Calculated properties

SiO₂ (amorphous, surface OH: 4.1 nm⁻²), band of the antisymmetric C-H stretch of CH3 bonded to O (the higher in wavenumber of 2 such; 3 modes per cell) at the reacting site after the step O-H* + O-Hf(OMe)3* → (O)2Hf(OMe)2* + MeOH (earlier: Hf(OMe)4 monomer binds at O-H and loses OMe as MeOH), 1.5 nm² cell by rev-vdW-DF2 (remark: not checked against measurements; one small patch, and a learned potential made the glass; the product may have lower forms) -> IR intensity per cell with the field normal to the surface 17 km/mol